{"compound": "PbBi2Te4", "space_group": "R-3m", "method": "HSE06+D3", "calculated lowest direct bandgap [eV]": 0.77, "mass per unit volume [g/cm³]": 8.29, "energy above the convex hull of competing phases [meV per atom]": 2, "observed": "density = 7.93 g/cm³ (trigonal, X-ray density)"}
{"compound": "scandium indium sulfide ScInS₃", "space_group": "Cmc2₁", "method": "HSEsol", "formation energy per atom [eV/atom]": -1.40}
{"compound": "O3-type sodium ferrite", "method": "harmonic phonons in HSE06 (as a correction to r2SCAN's, with PBEsol+U's Born charges)", "mean phonon wavenumber at the HSE06 level [cm⁻¹]": 325, "ZPE (HSE06) [meV per atom]": 60.4, "phonon ω_min over cell-doubling q (HSE06, < 0 if imaginary) [cm⁻¹]": 82, "highest HSE06 phonon frequency [cm⁻¹]": 589, "HSE06 mean force constant of Fe [N/m]": 231.9}
{"compound": "calcium palladium arsenide CaPd₂As", "space_group": "Pnma", "method": "r2SCAN", "mean atomic volume [Å3/atom]": 18.5}
{"compound": "mercury gallium selenide HgGa₂Se₃", "space_group": "Pmma", "method": "r2SCAN", "calculated E_g [eV]": 0.49}
{"compound": "barium tin iodide Ba₅SnI₅", "space_group": "C2/m", "system": "(102̄) surface", "method": "r2SCAN", "E_surf [J m⁻²]": 0.26}
{"compound": "lead copper oxide PbCu₂O₂", "space_group": "C2/c", "method": "HSE06", "formation energy per atom [eV/atom]": -0.72}
{"compound": "Ca1 H1 K1 O4 Si1", "space_group": "P2₁", "method": "r2SCANh", "low-frequency dielectric constant": 9.1}
{"compound": "manganese cobalt silicide Mn₅Co₆Si", "space_group": "Immm", "method": "r2SCAN", "mean atomic volume [Å3/atom]": 11.3}
{"compound": "Al2S3", "space_group": "I41md", "method": "HSE06", "calculated E_g [eV]": 4.23, "observed": "Al2S3 (P61): band gap = 4.1 eV"}
{"compound": "platinum telluride Pt₂Te₃", "space_group": "R3̄m", "method": "r2SCAN+rVV10", "mass per unit volume [g/cm³]": 8.97, "energy above the convex hull of competing phases [meV per atom]": 82, "atomisation energy per atom [eV/atom]": 4.28, "total density of states (TDOS) at E_F [per eV per atom]": 0.28}
{"compound": "CaNb2O6", "space_group": "Pbcn", "method": "Boltzmann equation in r2SCAN", "fraction of the phonon thermal conductivity carried by interband tunneling at room temperature (r2SCAN BTE) [%]": 14.30, "anisotropy factor κ_lat(max)/κ_lat(min) at room temperature from the BTE with the r2SCAN meta-GGA": 1.93, "minimum over directions of the r2SCAN lattice thermal conductivity (LTC) at room temperature [W/(m K)]": 2.98, "⟨Γ/ω⟩ (phonon BTE, r2SCAN, 300 K) [%]": 1.97, "r2SCAN BTE lattice thermal conductivity at room temperature, averaged over x, y and z [W/(m K)]": 3.96}